## Ag2 Ta3, (110)-oriented film, about 7 Å thick, with Cu for the outermost Ag
hybrid DFT (HSE06) results
work function: 4.50 eV

## S1 Sb1 Sc2 (R-3m, #166), (11-20) facet, 9.5 Å film
r2SCAN+rVV10+SOC results
work function: 3.74 eV

## As1 Ga3 N1 Sb1 (Imm2, #44), (010) facet, 5.9 Å film
hybrid DFT (HSE06) results
remark: doubtful
work function: 4.21 eV

## Ru3CoAl4, (100) film, about 8 Å thick ({110} on the underlying cubic axes), with Ni for the outermost Al
DFT (PBEsol) results
remark: doubtful
work function: 5.05 eV

## Pt1 Rb2 Te2 (Immm, #71), (100) facet, 10.0 Å film
DFT-LDA results
remark: doubtful
work function: 3.63 eV

## C2 Ni1 Pu1 (Amm2, #38), (010) facet, 6.8 Å film
rVV10 results
work function: 4.02 eV

## Ca1 In2 Pt4 Y1 (P-6m2, #187), (11-20) facet, 4.5 Å film
hybrid DFT (HSE06) results
work function: 3.82 eV

## ordered Ba0.5Sr0.5, (001)-oriented film, about 10 Å thick
DFT (r2SCAN) results
work function: 2.44 eV

## Rh3Pd (I4/mmm), (100) surface, 7.6 Å film
DFT (PBEsol) results
work function: 5.27 eV

## La2 Rh1 Sn4 (Amm2, #38), (010) facet, 9.2 Å film
DFT (PBEsol) results
work function: 3.50 eV

## CaPtGe (P21/c), (001) surface, 7.0 Å film
DFT (r2SCAN) results
work function: 3.82 eV

## MgZrPdCu (F-43m), (110) surface, 11.3 Å film
r2SCAN+SOC results
work function: 3.75 eV